Crystal & Symmetry & Method & Result \\
\hline
monoclinic NaLi2BeF6 & #15 & DFT (r2SCAN) & mh at 4° to the (100) plane normal 14 m_0; mh* along b 25 m_0; hole eff. mass (4° from c) 44 m_0 \\
orthorhombic MgSiO3 & #60 & DFT (r2SCAN) & hole effective mass along c 2.1 m_0; hole eff. mass (a direction) 8.3 m_0; mh* along b 20 m_0 \\
monoclinic RbSiHSe3 & #12 & r2SCAN+rVV10 & mh* along b 0.77 m_0; hole effective mass at 14° from the c* axis 0.97 m_0; valence-band hole effective mass at an angle of 14° to a 1.8 m_0 \\
orthorhombic SrMg14NiO16 & #47 & r2SCAN+U & hole eff. mass (a direction) 0.26 m_0 \\
monoclinic KTi2Br6 & #12 & r2SCAN+U+rVV10 & mh* along b 2.0 m_0; hole eff. mass (a direction) 4.6 m_0 \\
monoclinic C15H18BrNO3 & #4 & r2SCAN+rVV10 & mh* along b 5.5 m_0; hole eff. mass (a direction) 5.7 m_0 \\
trigonal PbEu3I8 & #156 & r2SCAN+rVV10 & in-plane (ab) hole effective mass 12 m_0 \\
monoclinic CaCuTeO5 & #15 & DFT (r2SCAN) & hole effective mass at 5° from [101] 3.9 m_0 \\
orthorhombic Pb2In2Si2O9 & #33 & DFT (r2SCAN) & hole effective mass along c 3.5 m_0; hole eff. mass (a direction) 18 m_0; mh* along b 34 m_0 \\
monoclinic Na6HCl5 & #12 & DFT (r2SCAN) & hole effective mass at 2° from [101] 4.6 m_0; mh* along b 14 m_0; hole effective mass at 2° from [10−1] 19 m_0 \\
RhTe6I3 & R-3c & r2SCAN+rVV10 & in-plane (ab) hole effective mass 0.94 m_0; hole effective mass along c 0.27 m_0 \\
monoclinic Ca5PbSe6 & #12 & r2SCAN+rVV10 & mh at 13° to the (100) plane normal 1.6 m_0; mh* along b 2.2 m_0; hole eff. mass (13° from c) 4.0 m_0 \\
Ba2GeSb2 & P21/c & r2SCAN+rVV10 & hole effective mass at 9° from [101] 0.47 m_0; mh* along b 0.55 m_0; hole effective mass at 17° from [10−1] 0.99 m_0 \\
RbCeHgSe3 & Cmcm & r2SCAN+rVV10 & hole eff. mass (a direction) 38 m_0 \\
monoclinic CoTi2O5 & #15 & r2SCAN+U & mh* along b 1.7 m_0; hole eff. mass (7° from c) 1.8 m_0; mh at 7° to the (100) plane normal 16 m_0 \\
InGaF6 & P-31c & DFT (r2SCAN) & in-plane (ab) hole effective mass 11 m_0; hole effective mass along c 13 m_0 \\
orthorhombic GdDyS2Cl2 & #25 & r2SCAN+rVV10 & mh* along b 0.21 m_0; hole eff. mass (a direction) 1.3 m_0 \\
FeV(PO4)2F2 & P-1 & r2SCAN+U & hole effective mass at 4° from [01−1] 1.4 m_0; hole effective mass at 22° from [1−1−1] 13 m_0; hole effective mass at 12° from [111] 20 m_0 \\
trigonal PmCrWO6 & #163 & r2SCAN+U & in-plane (ab) hole effective mass 7.8 m_0; hole effective mass along c 4.0 m_0 \\
trigonal Cs3Sr2PbBr9 & #164 & r2SCAN+rVV10 & in-plane (ab) hole effective mass 4.2 m_0; hole effective mass along c 9.3 m_0 \\
monoclinic Li2Te2O5 & #14 & r2SCAN+rVV10 & hole eff. mass (5° from c) 2.8 m_0; mh* along b 5.5 m_0; mh at 5° to the (100) plane normal 29 m_0 \\
orthorhombic Cs2Ce2Se5 & #64 & r2SCAN+rVV10 & hole effective mass along c 1.3 m_0; mh* along b 1.3 m_0 \\
CsRb(ClO3)2 & C2/c & DFT (r2SCAN) & hole eff. mass (14° from c) 8.2 m_0; mh at 14° to the (100) plane normal 14 m_0; mh* along b 29 m_0 \\
triclinic Ag2HP3O9 & #2 & DFT (r2SCAN) & hole effective mass at 15° from [101] 10 m_0; hole effective mass at 19° from [1−1−1] 28 m_0 \\